[optB88-vdW//r2SCAN+rVV10] clean (0001) surface of ruthenium, reaction HfCl4 → HfCl3* + Cl* at a full inhibitor layer of CF3COOH (bound by CF3COOH → C2O2F3* + ½ H2; 6.3 per nm²), less one molecule per cell,, 1.57 nm² supercell (remark: not checked against measurements; includes a rearrangement of the surface; the inhibitors move aside, over an unknown barrier): reaction energy with the products still adsorbed, referenced to the separated reactants = -0.95 eV
[RPBE//rev-vdW-DF2] breakdown of CH3N(CH3)NH already adsorbed on N/Ti-terminated TiN(100) into N(CH3)2* and NH* (remark: not checked against measurements): reaction energy with each species adsorbed separately = -0.79 eV
[r2SCAN+rVV10//rev-vdW-DF2] decomposition of surface-bound AlH2(CH3) to surface-bound AlH2 and CH3 on aluminum-terminated Al3Ta(110) (remark: this method puts whole depositions too far uphill): reaction energy with each species adsorbed separately = 0.94 eV
[RPBE//r2SCAN+rVV10] Si(110) surface with its remaining dangling bonds terminated by H, reaction CH3* + H* → CH4(g) (recombinative desorption) at two bonded surface atoms (Si-CH3 and Ge-H), 1.25 nm² surface cell (remark: not checked against measurements): reaction energy with products at infinite separation = 0.80 eV, reaction energy with products still adsorbed = 0.94 eV, desorption energy of the gas-phase product = -0.14 eV
[rev-vdW-DF2//r2SCAN+rVV10] clean (110) surface of tungsten, reaction HfCl4 → HfCl3* + Cl* at a full inhibitor layer of butylphosphonic acid (bound by BuPO3H2 → PC4H10O3* + ½ H2; 5.4 per nm²), 1.48 nm² supercell (remark: not checked against measurements; includes a rearrangement of the surface; the inhibitors move aside, over an unknown barrier): reaction energy with the products still adsorbed, referenced to the separated reactants = -0.10 eV
[r2SCAN on r2SCAN+rVV10 geometries] porous organosilicate glass (SiCOH) with two methyl groups to three Si (modelled as Si27C18O45H54), reaction Si-O + HF → Si-F + H-O of one molecule with one Si-O bond, at one 1.62 Å bond picked as typical, with the attacked Si bonded to 3 O and 1 C, and the leaving O to 2 Si at an angle of 139° to the bond (remark: the same calculation in r2SCAN+rVV10 missed its lab check on reaction energies; the glass is a bond-switching model): ΔE_rxn (vs. free molecule + empty glass, negative = favourable) = -0.26 eV
[RPBE//rev-vdW-DF2] H loss from CCHCHCHCHC* to give CCHCHCHCC* and H* on the Si-terminated (210) facet of TiSi (axis convention b < c < a) (remark: not checked against measurements): reaction energy with each species adsorbed separately = 0.61 eV
[optB88-vdW//rev-vdW-DF2] cyclo[CH(SiI3)CHCHCHCH](ads) → Cp(ads) + SiI3(ads) on the mixed Ru/Si-terminated (110) surface of CsCl-structured RuSi (remark: not checked against measurements): reaction energy with each species adsorbed separately = -1.42 eV
[optB88-vdW//r2SCAN+rVV10] bare Mo(110), reaction SiMe3(NEt2) → C7H18NSi* + H* (by C-H scission; SiMe3(NEt2) = (diethylamino)trimethylsilane), 1.12 nm² cell (remark: not checked against measurements): reaction energy with the products still adsorbed, referenced to the separated reactants = -1.53 eV
[r2SCAN+rVV10//rev-vdW-DF2] breakdown of Co(CH3)Cl already adsorbed on Al/Co-terminated CoAl(110) into CoCl* and CH3* (remark: this method puts whole depositions too far uphill; the energy of spin polarization is rev-vdW-DF2's; the program warned about an electronic state; the slab's lower magnetic state isn't used): reaction energy with each species adsorbed separately = -0.40 eV
[rev-vdW-DF2] SiH3CH2CHCH2(ads) → SiH2CH2CHCH2(ads) + H(ads) on CoSi(100) with mixed Co/Si termination (remark: not checked against measurements): reaction energy with each species adsorbed separately = -0.49 eV
[r2SCAN+rVV10//rev-vdW-DF2] AlHBr2(ads) → AlBr2(ads) + H(ads) on Al3Sc(111) with mixed Al/Sc termination (remark: this method puts whole depositions too far uphill): reaction energy with each species adsorbed separately = -0.36 eV
[HSE06-D3(BJ)//r2SCAN+rVV10] amorphous HfO2 with 6.7 OH/nm², reaction [C2H5O]* + HfI4 → I* + [C2H5O]HfI3 at a full inhibitor layer of ethanol (bound by EtOH + OH* → C2H5O* + H2O; 5.9 per nm²), 1.19 nm² supercell (remark: not checked against measurements; in the adsorbed product the ligand only bridges to the surface; one patch of a glass that a learned potential made): reaction energy with the products still adsorbed, referenced to the separated reactants = -1.05 eV
[rev-vdW-DF2] the reaction CH2CC(O)CCHCHC* → CHCC(O)CCHCHC* + H* on Ir(111) (remark: not checked against measurements): reaction energy with each species adsorbed separately = -0.17 eV
[RPBE//rev-vdW-DF2] elementary step Ru(cyclo[CH2CHCHCHCHCH])* → Ru* + cyclo[CH2CHCHCHCHCH]* over RuAl(100) with Al termination (remark: this method puts whole depositions too far uphill): reaction energy with each species adsorbed separately = 0.79 eV
[optB88-vdW//rev-vdW-DF2] the reaction Rh(CH3C(O)CHC(CH2)O)(acac)* → Rh(acac)* + CH3C(O)CHC(CH2)O* on Rh(111) precovered with 2.5 I per nm², 1.57 nm² cell, acac: acetylacetonate (remark: this method puts whole depositions too far uphill): reaction energy with each species adsorbed separately = 0.51 eV